Simulation summary

Task: estimate the r2SCAN+rVV10 result for Bi2Ru2O7(111)/K(111).
Answer: W_sep 1.91 J/m², shortest nearest-neighbour distance across the interface 2.50 Å and work function difference (film minus the substrate) 3.24 eV

Task: estimate the r2SCAN+rVV10 result for C2/c Li3TaO4(001) on P-3m1 BaMg2Bi2(0001).
Answer: W_sep 0.87 J/m², shortest nearest-neighbour distance across the interface 2.02 Å and potential step due to the interface dipole -0.75 eV

Task: estimate the r2SCAN+rVV10 with HSE06 band edges result for Ta(110) on LaInO3(100) (orthorhombic perovskite structure).
Answer: electron Schottky barrier 0.52 eV

Q: What does DFT-r2SCAN give for crystalline Ta3WN4 on top of a-HfO2 (remark: a learned potential made the glass)?
A: The Φm,vac (separated metal slab) is 4.841 eV and the unrelaxed interfacial separation energy per unit area is 1.618 J/m².

Q: What does r2SCAN with HSE06 band edges give for the Cd–ZnO(0001) interface (remark: this method failed its lab check)?
A: The electron Schottky barrier is -0.54 eV and the hole Schottky barrier is 3.04 eV.

Task: estimate the DFT-r2SCAN result for crystalline TaC on top of a-HfSiO4 (remark: a learned potential made the glass; this method failed its lab check).
Answer: eWF 4.278 eV

Task: estimate the r2SCAN+rVV10 with HSE06 band edges result for F-43m CdTe(110) on P63/mmc InGaO3(10-12).
Answer: valence band step from the substrate to the film 3.00 eV and conduction band step from the substrate to the film 0.99 eV

Task: estimate the r2SCAN+rVV10 with HSE06 band edges result for the fcc Co(111)/CaF2(111) interface (remark: this method failed a lab check: a barrier's change between two metals on one substrate).
Answer: electron Schottky barrier 3.83 eV and hole Schottky barrier 5.66 eV